Computed values

We ran B2GP-PLYP-D3(BJ)//ωB97X-D3(BJ) on the gas-phase dissociative ionization e⁻ + SnH3(NH2) → SnH3 + NH2⁺ + 2 e⁻ (remark: not checked against measurements) and found that its thermodynamic threshold energy at 0 K is 14.19 eV.

We ran ωB97M-V//ωB97X-D3(BJ) on the gas-phase dissociative electron attachment e⁻ + Ir(acac)(cod) → Ir(cod)⁻ + acac (acac: acetylacetonato, cod: 1,5-cyclooctadiene) (remark: not checked against measurements) and found that its thermodynamic threshold energy at 0 K is 4.76 eV.

When the gas-phase dissociative ionization e⁻ + TeMe(NHMe) → TeMe + NHMe⁺ (rearranged) + 2 e⁻ is calculated with PBE0-D3(BJ)//ωB97X-D3(BJ) (remark: not checked against measurements), the thermodynamic threshold energy at 0 K is 7.96 eV.

When the gas-phase electron-impact dissociative ionization e + ZrCl$_{4}$(PH$_{3}$) → ZrCl$_{3}$(PH$_{3}$)⁺ + Cl + 2e is calculated with PBE0-D3(BJ)//ωB97X-D3(BJ) (remark: not checked against measurements), the thermodynamic threshold energy at 0 K is 11.09 eV.